Calculated properties

| Compound | Space group | Case | Method | Remark | Result |
|---|---|---|---|---|---|
| gaseous Ge(CH2Ph)Cl3 | - | name: (benzyl)trichlorogermane | binary-encounter-Bethe (BEB) theory on G0W0 levels//ωB97X-D3(BJ) | not checked against measurements | k_iz (Maxwellian, T_e = 2 eV) 7.3e-16 m³/s; k_iz (Maxwellian, T_e = 3 eV) 6e-15 m³/s; k_iz (Maxwellian, T_e = 5 eV) 4e-14 m³/s; k_iz (Maxwellian, T_e = 10 eV) 2.1e-13 m³/s |
| clean InAs(110) slab | - | band of the antisymmetric Hf-Cl stretch of Cl bonded to Hf (one mode per cell) at the reacting site after the step HfCl4 → HfCl3* + Cl*, slab model with a cell area of 1.6 nm² | rev-vdW-DF2 | the product may have lower forms | mean bond length ⟨r⟩ of the stretching bonds 2.340 Å |
| isolated W adatom on Ta(110) whose top layer contains Ru at a fraction of 1/4 | - | - | transition-state theory on RPBE with r²SCAN+rVV10's prefactor | not checked against measurements; the added element's arrangement is assumed; the prefactor is assumed, and may be tenfold off | atomic exchange rate per path, adatom with surface atom, at 25 °C 9.6e-06 s⁻¹; atomic exchange rate per path, adatom with surface atom, at 100 °C 0.033 s⁻¹; atomic exchange rate per path, adatom with surface atom, at 250 °C 350 s⁻¹; atomic exchange rate per path, adatom with surface atom, at 400 °C 60000 s⁻¹ |
| dissociation of adsorbed SiCl₂CH₂CHCH₂ into adsorbed SiClCH₂CHCH₂ and Cl on the Co/Si-terminated CoSi₂(110) surface | - | - | RPBE//rev-vdW-DF2 | not checked against measurements; the surface itself rearranges | ΔE_rxn (species adsorbed separately) 0.09 eV |
| polar Pca2_1 ZrO₂(001) slab between the N faces of two ZrN(111) electrodes shorted together | - | 8 cation planes thick, rock-salt ZrN strained to fit the film, single domain, polarization counted from cubic fluorite | RPBE on r²SCAN+rVV10 geometries | not checked against measurements; the electrode is strained by up to 6.2%; an electrode reconstructed; an interface reacted | out-of-plane electric field E_z inside the film (negative if antiparallel to P) -3.2 MV/cm |
| Mo-doped In₂O₃ (Ia-3, 9.5×10²⁰ cm⁻³, 3.12% of In sites substituted) | - | neutral charge state, periodic dopant images, 6 O nearest neighbours, cell held at the pristine r2SCAN lattice, site symmetry -3 | DFT-r2SCAN | the same calculation in HSE06 missed its lab check; another form is close in energy, and other methods may prefer it; dopant states pin the Fermi level, so the carrier count is an estimate | Δm*_opt/m*_opt due to SOC (rigid-band undoped host, same electron count) 0.0 % |
| oxygen vacancy near the a-HfO₂/a-In₂O₃ interface | - | 3.7 Å deep in the a-In₂O₃ layer measured from interface 1, bonded to 3 In | DFT-HSE06 | one site in one model; one charge is only metastable; the glass itself may hold the carrier; a lower structure may be missing; this method missed its lab check | ε(+2/+1) − E_VBM, a-In₂O₃ 2.46 eV; E_CBM(a-In₂O₃) − ε(+2/+1) -0.42 eV; ε(+2/+1) − E_VBM, a-HfO₂ 2.70 eV; E_CBM(a-HfO₂) − ε(+2/+1) 2.86 eV; ε(+2/0) − E_VBM, a-In₂O₃ 2.07 eV; E_CBM(a-In₂O₃) − ε(+2/0) -0.03 eV |
| Sc_Al + V_N complex at the (213̄0)-plane 180° domain wall in wurtzite AlN | - | IDB* model, kink interval 2½ cells, step mechanism: kink motion, charge: +1, sites: (0.333, 0.667, 0) and (-0.333, 0.333, 0) in nonpolar parent cell coordinates, wall area per defect: 123 Å² | PBEsol on r²SCAN+rVV10 geometries | not checked against measurements; uncorrected for its images' field, which can attract the wall | E_b to the domain wall (positive if attractive) 0.351 eV; absolute energy difference between the two domains 0.001 eV |
| HfZrO₄ (hafnium zirconate) | #7 | Ta_Hf-Si_Hf pair, ordered phase of the alloy, minimum-energy defect configuration at each q | DFT-HSE06 | not checked against measurements | lowest principal elastic dipole moment at charge -1 and E_F = E_v (positive sign: defect expands the lattice) -5.1 eV; second-largest principal value of the elastic dipole tensor P_ij at q = -1 with the Fermi level at the valence band edge (positive sign for expansion) 6.4 eV; maximum eigenvalue of the elastic dipole tensor P_ij for q = -1 and E_F = E_VBM (positive = expansive) 7.8 eV |
| monoclinic hafnium(IV) oxide | #14 | Oᵢ-Sn_Hf pair, q = -1, S = 1/2, approximately C1 symmetry | DD-PBE0 on HSE06 geometries | this charge is never the stable one | total hafnium spin population -0.04 electrons; total oxygen spin population 1.04 electrons; total tin spin population 0.00 electrons |
| oxygen vacancy near the a-La₂O₃/a-HfO₂ interface | - | 5.7 Å deep in the a-La₂O₃ layer measured from interface 1, bonded to 4 La | TASK | one site in one model; includes a wider rearrangement of the stack; not converged with the cell's size; the same calculation in HSE06 missed its lab check | effective correlation energy U_eff at charge state -1 0.48 eV |
| wurtzite beryllium monoxide | #186 | migration of the Na_Be–V_Be pair, path: the lowest for long-range travel within one plane, charge -3 | DFT-PBEsol | the pair may not be bound; not checked against measurements | lowest principal value of the elastic dipole difference, saddle point minus orientation-averaged ground state (positive = expansive) -4.0 eV; middle eigenvalue of ΔP = P_saddle − ⟨P_ground state⟩, with ⟨ ⟩ the average over orientations (positive for lattice expansion) 3.1 eV; largest eigenvalue of ΔP_ij = P_ij(saddle) − ⟨P_ij(ground state)⟩ averaged over orientations (positive for lattice expansion) 8.9 eV |
| rocksalt magnesium monoxide | - | V_Mg-Sc_Mg pair, lowest-energy configuration for each charge state | DFT-HSE06 | the supercell may bias an open shell's anisotropy; not checked against measurements | minimum principal component of the elastic dipole tensor for q = 0 (positive = expansive) 3.6 eV; median of the three elastic dipole tensor eigenvalues for the defect with charge 0 (positive when the crystal tends to expand) 5.5 eV; largest principal value of the elastic dipole tensor in charge state 0 (positive for lattice expansion) 6.3 eV |
| NH₄⁺-assisted cleavage by F⁻ of the Si–N bond in a Si(CH₃)(NH₂)₂-NHSiH₃ cluster representing SiCN in water | - | extra explicit H2O: 3, etchant: 1 mol/L, preassociated, mechanism: associative | ωB97M-V/C-PCM//B3LYP-D4 | this method missed its lab check; in ωB97M-V/SMD it lies below a neighboring minimum, so is no barrier from that side | ΔG(TS2, 2 H transfers) vs. separated reactants at 25 °C 56.0 kJ/mol |
| a Si dangling bond (backed by one Ge, one O and one Si) near the interface of HfO2/SiO2 on Si0.5Ge0.5(001) strained to Si | - | 0.4 Å into the Si0.5Ge0.5 from interface 4, the lower (001) face of Si0.5Ge0.5 against SiO2, total charge 0, reaction: Si• + H2O → Si-OH + H | r²SCAN+rVV10 | one path at one site in one model; the released atom ends up bonded, not free; not checked against measurements | initial-state energy, E_IS, with the lone neutral dangling bond and H₂O in the gas phase as the energy zero -1.59 eV; energy of the final state with respect to the neutral dangling bond plus free H₂O -1.80 eV |
| excess chlorine atom in a-Ir₄₅Ta₅₅ | - | single cell, most stable site, Ta neighbors at 2.41, 2.42, 2.49, 2.52, 2.52, 2.69 Å, ZPE not included | RPBE on rescaled r²SCAN geometries | not checked against measurements; the glass itself settled at a site, which makes this unsure; a most stable site has a host atom moved to another place, and a lower one may have been missed; a learned potential made the glass | solution energy E_s per dissolved atom at the energetically preferred site, from Cl₂ gas 0.95 eV |
| *Mo(NH₃)(PF₃)₃ → *Mo(PF₃)₃ + *NH₃ on β-Mo₂N(001) (Mo/N-terminated) | - | - | rev-vdW-DF2 | this method puts whole depositions too far uphill; the program warned about an electronic state | ΔE_rxn (species adsorbed separately) -0.41 eV |
| ZrF₄(s) | C2/c | etch reaction ZrF4(s) + 3 HNMe2(g) → ZrF(NMe2)3(g) + 3 HF(g) | ωB97M-V//r²SCAN+rVV10 | only r2SCAN+rVV10 has a lab check's verdict | total reaction energy per atom removed 6.20 eV |
| heavily Mg-doped InAlP₂ (P-4m2) with 6.25% substitution on the Al sublattice (6.8×10²⁰ cm⁻³) | - | ordered alloy supercell, periodic charge-neutral doping, pristine r2SCAN lattice constants, SOC not included | TASK on r²SCAN geometries | not checked against measurements | energy of the conduction valley at 0.21 along Γ→Z above the CBM, undoped host 0.108 eV; doping-induced change in the separation from the CB minimum of the conduction valley at 0.21 along Γ→Z 0.002 eV; E_R − E_c in the undoped host 0.103 eV; change on doping in the energy of the conduction valley at R relative to the band edge -0.014 eV |
| germanium-I | - | P_Ge-As_Ge pair, net magnetization 0 μB (q = +2), 1 μB (q = +1) | HISS | the pair isn't bound at some charges | total mass-weighted distortion ΔQ (+2/+1) 3.27 amu^½ Å; maximum ionic displacement between the +2 and +1 charge states 0.23 Å |
| non-crystalline HfSiO₄ | - | reaction Hf-O + CH3OH → Hf-OCH3 + H-O of one molecule with one Hf-O bond, attack at the Hf of one HfO7 unit, on a typical 2.19 Å bond whose leaving O is linked to 1 Si and 2 Hf at 87° and 136° to it | r²SCAN on r²SCAN+rVV10 geometries | barely checked against measurements; a learned potential made the glass; other bonds change too; probably about 0.2 eV too low, to judge by coupled cluster on molecules; the search is unsure in glasses with a metal; includes the molecule's move from another atom, where it may react more easily; the attacked bond doesn't fully break | activation energy relative to the molecule's lowest-energy state next to the bond 2.99 eV |
| HfO₂:Ba (Pca2₁, 6.25% cation-site substitution, 3.12% of O sites vacant for charge balance) | - | in-plane lattice fixed to the polar phase's (001) plane at -2% biaxial strain, most stable orientation of this phase, one Hf₃₀Ba₂O₆₂ special quasirandom structure | DFT-PBEsol | not checked against measurements | pseudocubic short-axis length 4.916 Å; intermediate pseudocubic lattice parameter 5.168 Å; maximum pseudocubic lattice parameter 5.293 Å |
| reaction AlH(CH3)2* → Al(CH3)2* + H* on Al-terminated θ-CuAl2(001) precovered with 2.2 dmap per nm² | - | 1.83 nm² cell, dmap: 1-dimethylamino-2-propoxide | optB88-vdW//rev-vdW-DF2 | this method puts whole depositions too far uphill; the layer rearranges into a higher form than its reference, and a lower one may exist; the surface itself rearranges | ΔE_rxn (species adsorbed separately) 0.10 eV |
| Mn in fcc Ir (at the Σ3 (112)[11̄0] STGB) | - | on Ir sites, solute coverage 2.76 atoms/nm² | r²SCAN + Landauer transport | this method missed its lab check on pure metals' clean boundaries; what a magnetic solute adds depends strongly on the functional; may not be converged | change in specific resistance relative to the clean grain boundary 0.137 fΩ m²; specific resistance 0.711 fΩ m²; mean probability of electron backscattering at the interface 58.7 %; conductance per area from the Landauer formula 0.8255 ×10¹⁵ S/m² |